Simulation summary

According to r²SCAN, Ta2WSb in P4/nmm has a shear modulus G of 31 GPa and a Young's modulus of 82 GPa.

At the PBEsol level, Al<sub>14</sub>Ba<sub>4</sub>TeZr<sub>4</sub> in P2/m, No. 10 shows a shear modulus G of 27 GPa and a Young's modulus of 63 GPa.

According to r²SCAN, Cu2HgGeTe2S2 in Fmm2 has a volume per atom of 24.2 A^3/atom.

According to r²SCAN, a (110)-oriented surface of FeMoTi<sub>2</sub> in Fm-3m, No. 225 has a surface energy per unit area of 2.30 J/m^2.

According to HSE06, Hf<sub>7</sub>N<sub>4</sub>O<sub>8</sub> in P-1, No. 2 has a calculated smallest direct band-gap energy E<sub>g</sub>,dir of 4.05 eV.

At the r²SCAN level, GeSi<sub>4</sub>U<sub>3</sub> in Amm2, No. 38 shows a calculated VBM–CBM gap of 0.00 eV.

According to r²SCAN, Hf<sub>2</sub>Ir<sub>2</sub>Y in I4/mmm, No. 139 has a shear modulus G of 35 GPa and a Young's modulus of 98 GPa.

According to r²SCAN, Al<sub>2</sub>MgO<sub>4</sub> in Imma, No. 74 has a calculated density of 3.64 g/cc, an E<sub>hull</sub> (compound itself excluded from the hull) of 39 meV per atom and a cohesive energy per atom of 6.11 eV/atom. When Al2MgO4 (Fd-3m) is measured, the density is 3.58 g/cm³ (293 K) and the cohesive energy is 6.101 eV per atom.